monoclinic YScGe$_{2}$O$_{7}$ in C2 by r2SCAN meta-GGA => bulk modulus B 136 GPa
Co2FeSi in P4/mmm by r2SCAN meta-GGA => interband ε$_{2}$ at 0.5 eV 24, interband ε$_{2}$ at 0.75 eV 11, interband ε$_{2}$ at 1 eV 8.9, interband ε$_{2}$ at 1.25 eV 11, interband ε$_{2}$ at 1.5 eV 13, interband ε$_{2}$ at 2 eV 23
MnNi6Zn in P-6m2 by r2SCAN meta-GGA => d ln μ/d ln V of the magnetic moment μ 0.79, bulk modulus 184 GPa
Mg2Pd8Ga in C2/m by r2SCAN meta-GGA => minimum palladium–gallium bond distance d$_{min}$ 2.57 Å, minimum magnesium–palladium bond distance d$_{min}$ 2.65 Å
Ba2SrAlO in P4/mmm by r2SCAN+rVV10 => formation energy from the elements -1.26 eV atom⁻¹
monoclinic intermetallic Fe$_{5}$Al in C2/m by r2SCAN meta-GGA => d ln μ/d ln V of the magnetic moment μ 0.71, bulk modulus 159 GPa
monoclinic intermetallic MnPt$_{6}$Al$_{5}$ in C2/m by r2SCAN meta-GGA => plasma frequency ω$_{p}$ 4.60 eV, v$_{F}$,rms 6.67 ×10⁵ m/s, figure of merit ρ$_{0λ}$ 16.9 ×10⁻¹⁶ Ω m², ω$_{p}$,min 3.27 eV, maximum plasma frequency 5.53 eV, ρ × λ (best axis) 12.5 ×10⁻¹⁶ Ω m²
rhombohedral intermetallic Ni$_{3}$Rh$_{3}$Zn in R$\bar{3}$ by r2SCAN meta-GGA => average volume per atom 12.5 Å³ per atom